Calculated properties

Calculations on sodium diselenide (Na2Se2) (P63/mmc) with r2SCAN+rVV10 yield a splitting of the top two valence bands of 0.00 eV.
With r2SCAN+rVV10, we obtain for W3Se2S4 (P-6m2) a splitting of the top two valence bands of 0.09 eV.
With r2SCAN+rVV10, we obtain for CsGeClF2 (P21/m) a splitting of the top two valence bands of 0.12 eV.
Calculations on Na3PbIn3Br8 (R-3m) with r2SCAN+rVV10 yield a splitting of the top two valence bands of 0.18 eV.
With r2SCAN+rVV10, we obtain for Mg2SiSe4 (I-42m) a splitting of the top two valence bands of 0.35 eV.
With DFT (r2SCAN), we obtain for AgTmS2 (I41md) a splitting of the top two valence bands of 0.00 eV.
With r2SCAN+rVV10, we obtain for C10H18CaCl2F2N2O4 (P21) a splitting of the top two valence bands of 0.00 eV.
With r2SCAN+rVV10, we obtain for C10H7N5O2 (Cc) a splitting of the top two valence bands of 0.00 eV.
Calculations on Na4P2O7 (P212121) with DFT (r2SCAN) yield a splitting of the top two valence bands of 0.00 eV.
With DFT (r2SCAN), we obtain for CeRbF5 (C2/c) a splitting of the top two valence bands of 0.00 eV.
Calculations on AgCuRb2H4 (Fddd) with DFT (r2SCAN) yield a splitting of the top two valence bands of 0.00 eV.
With DFT (r2SCAN), we obtain for Mg4TlLi3F12 (Im-3) a splitting of the top two valence bands of 2.53 eV.
With r2SCAN+rVV10, we obtain for Fr2TlYCl6 (Fm-3m) a splitting of the top two valence bands of 1.21 eV.
Calculations on Sr3GeAs4 (Pnma) with r2SCAN+rVV10 yield a splitting of the top two valence bands of 0.00 eV.
Calculations on LiIn(CN2)2 (Pbcn) with DFT (r2SCAN) yield a splitting of the top two valence bands of 0.00 eV.
With r2SCAN+rVV10, we obtain for La2ONAt (C2/m) a splitting of the top two valence bands of 0.13 eV.
With DFT (r2SCAN), we obtain for silver copper sulfide (AgCuS) (Fddd) a splitting of the top two valence bands of 0.00 eV.
With r2SCAN+rVV10, we obtain for LiSrSeCl (R-3m) a splitting of the top two valence bands of 0.00 eV.
Calculations on Cs4TeS (P4/mmm) with r2SCAN+rVV10 yield a splitting of the top two valence bands of 0.00 eV.
Calculations on SrLa2Te4 (Imma) with r2SCAN+rVV10 yield a splitting of the top two valence bands of 0.00 eV.
With r2SCAN+rVV10, we obtain for Tl2Au2ThTe4 (C2/m) a splitting of the top two valence bands of 0.30 eV.
Calculations on AcLiNI (R3m) with r2SCAN+rVV10 yield a splitting of the top two valence bands of 0.08 eV.
With r2SCAN+rVV10, we obtain for BeCd4Se5 (I-4) a splitting of the top two valence bands of 0.00 eV.
Calculations on HfPtSi (F-43m) with DFT (r2SCAN) yield a splitting of the top two valence bands of 0.00 eV.